First-principles data

formula & space group & theory & lattice constant a [Å] & c lattice constant [Å] & ρ_calc [g cm⁻³] & average nearest-neighbor distance [Å] \\
\hline
BaIr2Ni & R-3m & r²SCAN & 4.330 & 16.97 & 10.49 & 2.633 \\